{"formula": "hydroxylated hexagonal La₂O₃(0001) slab with a surface OH concentration of 10.0 nm⁻²", "case": "butanethiol adsorbed, supercell area of 1.20 nm²", "xc": "transition-state theory on HSE06-D3(BJ)//r2SCAN+rVV10", "remark": "not checked against measurements; includes a rearrangement of the surface; the slab has a lower form; the surface has many forms, and lower ones may exist", "activation energy of non-dissociative desorption at 250 °C (Arrhenius) [eV]": 0.91, "base-10 logarithm of the rate constant for desorption of the intact molecule in s⁻¹ at 150 °C": 6.8, "base-10 logarithm of the rate constant for desorption of the intact molecule in s⁻¹ at 250 °C": 8.9, "base-10 logarithm of the rate constant for desorption of the intact molecule in s⁻¹ at 350 °C": 10.2, "base-10 logarithm of the rate constant for desorption of the intact molecule in s⁻¹ at 450 °C": 11.2}